gas-phase dissociation MoCp2Br2 → MoCp2Br + Br | B2GP-PLYP-D3(BJ)//ωB97X-D3(BJ) (remark: not checked against measurements) | bond dissociation energy (BDE) at 0 K: 2.62 eV
CH₃OH* → CH₃O* + H* on Ru(101̄5) | harmonic transition-state theory on optB88-vdW//rev-vdW-DF2 (remark: the same calculation in rev-vdW-DF2 missed its lab check on barriers) | log10 of the forward rate constant in s⁻¹ at 200 °C: 10.0 | log10 of the forward rate constant in s⁻¹ at 300 °C: 10.5 | log10 of the forward rate constant in s⁻¹ at 400 °C: 10.9 | base-10 logarithm of the per-site reverse rate constant in s⁻¹ at 300 °C and unit coverages: 2.4 | log10 of the reaction probability per incident gas molecule at 300 °C: 0.0
F on O's site in amorphous InGaZnO4 (cooled at 3 K/ps), at an O site originally bonded to Ga at 1.82 Å, Zn at 1.91 Å, In at 2.07 Å, Fermi level at the conduction band minimum, against ½F2 and ½O2 | HSE06 (remark: a learned potential made the glass; not checked against measurements; one site in one model; the ion has left its site, so it's more like an interstitial near a neutral vacancy; includes a lasting rearrangement of the glass) | defect formation energy, q = -1: 0.76 eV
Si–N bond cleavage by HF together with H₃O⁺ in the silicon nitride cluster model Si(NH₂)₂F-NH₂ in aqueous solution, 3 further explicit waters, etchant at 1 mol/L, its parts already together, associative path | ωB97M-V/SMD//B3LYP-D4 (remark: this method missed its lab check) | ΔG of the reactant complex vs. separated reactants (25 °C): -18.6 kJ mol⁻¹ | ΔG‡(TS1) relative to separated reactants (Si–F formation + 3 H transfers, 25 °C): -10.3 kJ mol⁻¹ | Gibbs free energy at 25 °C of adduct intermediate Int1 referenced to the infinitely separated reactants: -111.6 kJ mol⁻¹ | Gibbs free energy of the second intermediate (adduct) relative to the separated reactants at 25 °C: -110.4 kJ mol⁻¹ | Gibbs free energy of TS2 (Si–O bond formation) relative to the separated reactants at 25 °C: -84.2 kJ mol⁻¹ | ΔG(INT3, adduct) vs. separated reactants at 25 °C: -113.7 kJ mol⁻¹
ceria (CeO₂), lithium interstitial defect | r2SCAN | Q_Bader(Li), q = +1: 0.89 e
low-density amorphous SiO₂, one triplet O2 molecule, at one cell's bottleneck, centred 3.41 Å from the nearest atom of the undisturbed glass, closest contact O to O 3.04 Å | transition-state theory on r2SCAN+rVV10 (remark: not checked against measurements; the glass is a bond-switching model; the search can miss sites where the gas takes an electron or reacts; the top is approximate, as no saddle converged; uncertain by an order of magnitude or more; a real film may be far more permeable) | decimal logarithm of the permeability P (mol m⁻¹ s⁻¹ Pa⁻¹) of that simulation cell in the dilute-gas limit at 25 °C: -10.6 | decimal logarithm of the permeability P (mol m⁻¹ s⁻¹ Pa⁻¹) of that simulation cell in the dilute-gas limit at 200 °C: -11.3 | decimal logarithm of the permeability P (mol m⁻¹ s⁻¹ Pa⁻¹) of that simulation cell in the dilute-gas limit at 400 °C: -11.6 | decimal logarithm of the permeability P (mol m⁻¹ s⁻¹ Pa⁻¹) of that simulation cell in the dilute-gas limit at 900 °C: -11.7
bare Si(100), with buckled dimers (p(2×2)), O atom (bonded to C; O-C 1.18 Å) of intact adsorbed Co(CO)3(NO), coverage 0.85 per nm² | r2SCAN on r2SCAN+rVV10 geometries (remark: less sure, as electrons probably drifted into a level that the hole pulls down) | atoms-in-molecules (AIM) charge on O with the core vacancy present and its charge counted: -0.71 e | increase in the adsorbate's Bader electron population with the core hole (an overestimate of the charge transfer): 0.54
gas-phase dissociative ionization e⁻ + ZrF2(NMe2) → ZrF2 + NMe2⁺ + 2 e⁻ | ωB97M-V//ωB97X-D3(BJ) (remark: not checked against measurements; a ground state's spin is unsure; the ion is taken intact, though it has a lower isomer) | thermochemical threshold at 0 K: 12.94 eV
the gas-phase ion-pair formation e⁻ + WO(NH2)2 → W(NH2)2⁺ + O⁻ + e⁻ | B2GP-PLYP-D3(BJ)//ωB97X-D3(BJ) (remark: not checked against measurements) | thermochemical threshold at 0 K: 13.34 eV
wurtzite BeO (space group P63mc), P on O's site, charge -1, no free-carrier scattering, 1e20 defects/cm³, averaged over directions | HSE06 (partly with r2SCAN force constants) + T-matrix and Boltzmann transport (remark: the same calculation in r2SCAN missed its lab check on dopants that give free carriers; the defect's scattering is probably a little low; the change in the bonds probably reaches beyond the atoms calculated) | phonon heat conductivity at a temperature of 200 K: 281 W/m·K | phonon heat conductivity at a temperature of 400 K: 145 W/m·K | phonon heat conductivity at a temperature of 600 K: 103 W/m·K
the reaction HCl* → Cl* + H* on Rh(111) precovered with 7.0 Cl per nm², 1.01 nm² cell | r2SCAN+rVV10//rev-vdW-DF2 (remark: the same calculation in rev-vdW-DF2 missed its lab check on clean surfaces' barriers; the slab's lower magnetic state isn't used) | reaction barrier measured from the adsorbed reactant: 0.38 eV | ETS − E(separately adsorbed products): 0.82 eV
bare (100) face of W, one impact of a neutral 8 eV He atom, incident along the normal, on a line that passes 0.55 Å from W at the top and 1.49 Å from W 1.5 Å below the top, slab at 0 K | r2SCAN molecular dynamics (remark: the error in the total energy is over a tenth of the energy lost; one trajectory, not a mean) | kinetic energy of the atoms remaining in or on the target in the last MD frame (100 fs): 0.12 eV | change in potential energy ΔU at the end of the trajectory, t = 100 fs: 0.35 eV | accumulated damping loss E_damp to the surrounding solid at the last time step (t = 100 fs): 0.01 eV
free-standing (001) slab of polar orthorhombic (Pca21) ZrO₂ with 6 cation layers, polar axis c, 1×2 cell, with 2 × (OH⁻ added on the positive face and H⁺ added on the negative face) per 53 Å² cell | HSE06 on r2SCAN+rVV10 geometries (remark: not checked against measurements) | surface energy γ (mean of both faces, relative to the crystal and free H2O at 0 K): 1.08 J m-2 | energy with respect to the bulk monoclinic (P21/c) phase and isolated H₂O at 0 K: 364.0 meV per cation | energy of the parent bulk crystal relative to the bulk monoclinic (P21/c) phase: 62.7 meV per cation
unsupported (001) nanosheet comprising 6 cationic layers of t-Hf₀.₅Zr₀.₅O₂ (P42/nmc), indexed on a 3.6 × 3.6 × 5.2 Å cell, Hf and Zr in alternate planes, in-plane lattice relaxed, with areas as cut, bare | one-shot HSE06 on r2SCAN+rVV10 orbitals and geometries (remark: not checked against measurements; the film left that phase as it relaxed, and what it became depends on the search; the k-mesh can miss a band edge) | energy from the valence band maximum to the vacuum level (average of both surfaces): 9.17 eV | EA (average of both surfaces): 3.40 eV | calculated VBM–CBM gap (counting any surface states): 5.77 eV
gaseous n-C4H10, name: butane | ωB97M-V//ωB97X-D3(BJ) | ΔE_relax (cation, neutral geometry → cation geometry): -1.05 eV
amorphous InGaZnO_x (In/Ga/Zn molar ratio 2/1/1), O atom (bonded to 1 In, 1 Ga and 1 Zn at 1.83 to 2.12 Å), defect-free, quenched sample 2 | r2SCAN (remark: such values missed their lab check; a learned potential made the glass) | NQCC C_Q for ¹⁷O: 4.95 MHz | quadrupole asymmetry parameter η: 0.59